Task: estimate the PBEsol result for tetragonal Ni4Pd2PtFe in P4mm, tetragonal.
Answer: theoretical band-gap energy 0.00 eV

Q: What does PBE give for rhombohedral NbTi3HfN5 in R3m, rhombohedral?
A: The average DOS within approximately ±0.2 eV of the Fermi level is 0.409 states/eV per atom.

Task: estimate the r2SCAN result for monoclinic VLi7As4 in C2/c, monoclinic.
Answer: formation energy per atom -0.80 eV per atom

Q: What does HSE06@PBE give for orthorhombic AlGa3As4 in Pmm2, orthorhombic (uniaxial strain ∥ [100]: +3%)?
A: The theoretical Eg^dir is 1.298 eV.
Experiment gives Ga0.75Al0.25As (alloy, F-43m) a band gap of 1.81 eV (film, 300 K, direct, reflectivity).

Task: estimate the PBE result for rhombohedral NbVCN in R3m, rhombohedral (-0.8% biaxial strain parallel to (0001)).
Answer: volume per atom 10.0 Å3/atom

Task: estimate the HSEsol result for monoclinic WSi3O8 in C2, monoclinic.
Answer: theoretical band-gap energy 2.73 eV

Q: What does LDA give for monoclinic Cu2P2S7 in C2/m, monoclinic?
A: The average DOS within approximately ±0.4 eV of the Fermi level is 0.512 states/eV per atom.

Q: What does WC give for CoMnSb in I-4m2 (remark: not the ground state)?
A: The average DOS within approximately ±0.4 eV of the Fermi level is 0.834 states/eV per atom and the max. atomic spin moment ms is 3.488 Bohr magnetons.